According to rev-vdW-DF2, CHOH(ads) on NbSi2(10-12) with Si termination (remark: the surface itself rearranges) has a shortest C-Si distance (adsorbate C, surface Si) of 1.89 angstrom, a shortest C-Nb distance (adsorbate C, surface Nb) of 2.49 angstrom, a shortest O-Nb distance (adsorbate O, surface Nb) of 2.19 angstrom, a d_C–H of the adsorbed species of 1.10 angstrom, a d_C–O of the adsorbed species of 1.45 angstrom and a d_O–H of the adsorbed species of 1.00 angstrom.
According to rev-vdW-DF2, cyclo[CH2CH2CH2CHCHCH] adsorbed on Mo/Si-terminated tetragonal MoSi2(110) has a shortest C-Si distance (adsorbate C, surface Si) of 1.96 angstrom, a shortest C-Mo distance (adsorbate C, surface Mo) of 2.23 angstrom, a shortest H-Mo distance (adsorbate H, surface Mo) of 2.05 angstrom, a longest C-C bond length in the adsorbate of 1.53 angstrom and a d_C–H of the adsorbed species of 1.16 angstrom.
At the r2SCAN+rVV10 level, hexafluorobutadiene adsorbed on bare NiSi(010), in the setting Pnma, whose b is the shortest axis (molecular adsorption, coverage 0.89 nm⁻²) (remark: the thin slab distorts; the surface is metastable, as it has a lower form; at best metastable, as a reacted form is lower in r2SCAN+rVV10) shows a shortest adsorbate–surface C–Si distance of 1.97 angstrom, a maximum change in C–C bond length upon adsorption of 0.175 angstrom and a maximum change in C–F bond length upon adsorption of 0.072 angstrom.
At the rev-vdW-DF2 level, CHCHCHCHC on Si-terminated C54-TiSi2(111) (remark: the surface itself rearranges) shows a shortest C-Si distance (adsorbate C, surface Si) of 1.83 angstrom, a shortest C-Ti distance (adsorbate C, surface Ti) of 2.33 angstrom, a longest C-C bond length in the adsorbate of 1.42 angstrom and a maximum C-H bond length within the adsorbate of 1.10 angstrom.